[DFT-r2SCAN] Bi2MgO6 (P42/mnm): largest eigenvalue of κ_lat (r2SCAN, phonon BTE, T = 300 K) = 13.86 W/m·K, increase in κ_L from natural abundance to isotopically pure at 300 K in r2SCAN = 0.3 %
[DFT-r2SCAN] tetragonal Cs2CdSnTe4 (I-42m, no. 121): largest eigenvalue of κ_lat (r2SCAN, phonon BTE, T = 300 K) = 1.24 W/m·K
[r²SCAN+rVV10] Ag2InGaTe2Se2 (C2): largest eigenvalue of κ_lat (r2SCAN, phonon BTE, T = 300 K) = 0.67 W/m·K
[DFT-r2SCAN] SrNd4Si3O13 (P63): largest eigenvalue of κ_lat (r2SCAN, phonon BTE, T = 300 K) = 1.90 W/m·K
[r²SCAN+rVV10] tetragonal Tl2Cd5Se8 (I-4m2, no. 119): largest eigenvalue of κ_lat (r2SCAN, phonon BTE, T = 300 K) = 2.64 W/m·K
[DFT-r2SCAN] tetragonal Al2GeTe (I-42d, no. 122): largest eigenvalue of κ_lat (r2SCAN, phonon BTE, T = 300 K) = 22.91 W/m·K, increase in κ_L from natural abundance to isotopically pure at 300 K in r2SCAN = 5.51 %
[DFT-r2SCAN] orthorhombic La2SnO (Cmcm, no. 63), temperature: 300 (remark: without scattering by electrons; metallic, and in good metals electrons carry most of the heat; the lattice part leaves out scattering by electrons, so may be too high): largest eigenvalue of κ_lat (r2SCAN, phonon BTE, T = 300 K) = 3.80 W/m·K, direction-averaged phonon thermal conductivity of the isotopically pure crystal at 300 K from the Boltzmann transport equation with r2SCAN = 3.22 W/m·K, aa component of the lattice thermal conductivity tensor at 300 K (BTE with r2SCAN force constants) = 3.80 W/m·K, κ_L along b at 300 K (r2SCAN, phonon BTE) = 2.65 W/m·K, κ_L,c(300 K) from DFT (r2SCAN) + phonon BTE = 3.14 W/m·K
[DFT-r2SCAN] orthorhombic Ag2CdGeS4 (Pmn2_1, no. 31): largest eigenvalue of κ_lat (r2SCAN, phonon BTE, T = 300 K) = 0.89 W/m·K
[r²SCAN+rVV10] TlSe-type thallium indium diselenide: largest eigenvalue of κ_lat (r2SCAN, phonon BTE, T = 300 K) = 1.49 W/m·K
[DFT-r2SCAN] orthorhombic MgSiAsP (I2_12_12_1, no. 24): largest eigenvalue of κ_lat (r2SCAN, phonon BTE, T = 300 K) = 19.06 W/m·K
[DFT-r2SCAN] La3ZnRhS7 (P63): largest eigenvalue of κ_lat (r2SCAN, phonon BTE, T = 300 K) = 3.45 W/m·K
[DFT-r2SCAN] orthorhombic zinc germanium nitride: largest eigenvalue of κ_lat (r2SCAN, phonon BTE, T = 300 K) = 66.41 W/m·K
[r²SCAN+rVV10] monoclinic Cu2CdGeTe2Se2 (C2, no. 5): largest eigenvalue of κ_lat (r2SCAN, phonon BTE, T = 300 K) = 3.98 W/m·K
[DFT-r2SCAN] elpasolite-type Rb2NaAlF6: largest eigenvalue of κ_lat (r2SCAN, phonon BTE, T = 300 K) = 2.93 W/m·K
[DFT-r2SCAN] trigonal CaBeO2 (P3_121, no. 152): largest eigenvalue of κ_lat (r2SCAN, phonon BTE, T = 300 K) = 10.54 W/m·K
[DFT-r2SCAN] Cu6Zn3Sn3Se4S8 (Cm): largest eigenvalue of κ_lat (r2SCAN, phonon BTE, T = 300 K) = 7.68 W/m·K
[DFT-r2SCAN] orthorhombic CuIn3Se5 (C222_1, no. 20), temperature: 300: largest eigenvalue of κ_lat (r2SCAN, phonon BTE, T = 300 K) = 3.65 W/m·K, direction-averaged phonon thermal conductivity of the isotopically pure crystal at 300 K from the Boltzmann transport equation with r2SCAN = 3.33 W/m·K, four-phonon (4ph) share of scattering among the phonons responsible for heat transport at 300 K from the Peierls–Boltzmann equation in r2SCAN = 11.6 %, Λ_50 at 300 K (phonon BTE, r2SCAN) = 89.5 nm, aa component of the lattice thermal conductivity tensor at 300 K (BTE with r2SCAN force constants) = 3.50 W/m·K, κ_L along b at 300 K (r2SCAN, phonon BTE) = 2.77 W/m·K
[DFT-r2SCAN] trigonal SrGeTeO6 (P312, no. 149): largest eigenvalue of κ_lat (r2SCAN, phonon BTE, T = 300 K) = 12.37 W/m·K
[DFT-r2SCAN] CaBi4O9 (P2/c): largest eigenvalue of κ_lat (r2SCAN, phonon BTE, T = 300 K) = 1.86 W/m·K
[DFT-r2SCAN] orthorhombic OsAs4 (C222_1, no. 20): largest eigenvalue of κ_lat (r2SCAN, phonon BTE, T = 300 K) = 14.44 W/m·K
[DFT-r2SCAN] hexagonal Sc2InO (P6_3/mmc, no. 194), temperature: 300 (remark: without scattering by electrons; metallic, and in good metals electrons carry most of the heat; the lattice part leaves out scattering by electrons, so may be too high): largest eigenvalue of κ_lat (r2SCAN, phonon BTE, T = 300 K) = 11.26 W/m·K, direction-averaged phonon thermal conductivity of the isotopically pure crystal at 300 K from the Boltzmann transport equation with r2SCAN = 9.98 W/m·K, aa component of the lattice thermal conductivity tensor at 300 K (BTE with r2SCAN force constants) = 11.26 W/m·K, κ_L along b at 300 K (r2SCAN, phonon BTE) = 11.26 W/m·K, κ_L,c(300 K) from DFT (r2SCAN) + phonon BTE = 7.35 W/m·K
[DFT-r2SCAN] trigonal Cu2InAlO4 (P-3m1, no. 164): largest eigenvalue of κ_lat (r2SCAN, phonon BTE, T = 300 K) = 22.98 W/m·K
[DFT-r2SCAN] calcium ferrite-type strontium indate: largest eigenvalue of κ_lat (r2SCAN, phonon BTE, T = 300 K) = 10.55 W/m·K
[DFT-r2SCAN] tetragonal Li2CdSiTe4 (I-42m, no. 121): largest eigenvalue of κ_lat (r2SCAN, phonon BTE, T = 300 K) = 4.09 W/m·K, increase in κ_L from natural abundance to isotopically pure at 300 K in r2SCAN = 2.2 %
[DFT-r2SCAN] trirutile zinc antimonate, temperature: 300: largest eigenvalue of κ_lat (r2SCAN, phonon BTE, T = 300 K) = 20.14 W/m·K, direction-averaged phonon thermal conductivity of the isotopically pure crystal at 300 K from the Boltzmann transport equation with r2SCAN = 19.91 W/m·K, four-phonon (4ph) share of scattering among the phonons responsible for heat transport at 300 K from the Peierls–Boltzmann equation in r2SCAN = 5.5 %, Λ_50 at 300 K (phonon BTE, r2SCAN) = 68.6 nm, aa component of the lattice thermal conductivity tensor at 300 K (BTE with r2SCAN force constants) = 19.08 W/m·K, κ_L along b at 300 K (r2SCAN, phonon BTE) = 19.08 W/m·K
[r²SCAN+rVV10] tetragonal Cu2BeSiTe4 (I-4, no. 82), temperature: 300: largest eigenvalue of κ_lat (r2SCAN, phonon BTE, T = 300 K) = 12.79 W/m·K, direction-averaged phonon thermal conductivity of the isotopically pure crystal at 300 K from the Boltzmann transport equation with r2SCAN = 13.04 W/m·K, four-phonon (4ph) share of scattering among the phonons responsible for heat transport at 300 K from the Peierls–Boltzmann equation in r2SCAN = 13.0 %, Λ_50 at 300 K (phonon BTE, r2SCAN) = 178.5 nm, aa component of the lattice thermal conductivity tensor at 300 K (BTE with r2SCAN force constants) = 12.79 W/m·K, κ_L along b at 300 K (r2SCAN, phonon BTE) = 12.79 W/m·K
[r²SCAN+rVV10] monoclinic Rb2ZrTe3 (P2_1/c, no. 14): largest eigenvalue of κ_lat (r2SCAN, phonon BTE, T = 300 K) = 0.61 W/m·K
[DFT-r2SCAN] orthorhombic Lu2ZnS4 (Pnma, no. 62): largest eigenvalue of κ_lat (r2SCAN, phonon BTE, T = 300 K) = 5.19 W/m·K
[r²SCAN+rVV10] chalcopyrite LiInTe2 (I-42d): largest eigenvalue of κ_lat (r2SCAN, phonon BTE, T = 300 K) = 5.25 W/m·K
[DFT-r2SCAN] orthorhombic ordered Mg0.5Zn0.5S (Pna2_1, no. 33), temperature: 300: largest eigenvalue of κ_lat (r2SCAN, phonon BTE, T = 300 K) = 13.45 W/m·K, direction-averaged phonon thermal conductivity of the isotopically pure crystal at 300 K from the Boltzmann transport equation with r2SCAN = 13.15 W/m·K, four-phonon (4ph) share of scattering among the phonons responsible for heat transport at 300 K from the Peierls–Boltzmann equation in r2SCAN = 8.5 %, Λ_50 at 300 K (phonon BTE, r2SCAN) = 191.2 nm, aa component of the lattice thermal conductivity tensor at 300 K (BTE with r2SCAN force constants) = 12.15 W/m·K, κ_L along b at 300 K (r2SCAN, phonon BTE) = 12.62 W/m·K
[DFT-r2SCAN] Sr6YGa(BO3)6 (R-3): largest eigenvalue of κ_lat (r2SCAN, phonon BTE, T = 300 K) = 2.36 W/m·K
[DFT-r2SCAN] orthorhombic Sc3AuO (Imma, no. 74), temperature: 300 (remark: without scattering by electrons; metallic, and in good metals electrons carry most of the heat; the lattice part leaves out scattering by electrons, so may be too high): largest eigenvalue of κ_lat (r2SCAN, phonon BTE, T = 300 K) = 5.65 W/m·K, direction-averaged phonon thermal conductivity of the isotopically pure crystal at 300 K from the Boltzmann transport equation with r2SCAN = 5.31 W/m·K, aa component of the lattice thermal conductivity tensor at 300 K (BTE with r2SCAN force constants) = 5.65 W/m·K, κ_L along b at 300 K (r2SCAN, phonon BTE) = 4.81 W/m·K, κ_L,c(300 K) from DFT (r2SCAN) + phonon BTE = 5.46 W/m·K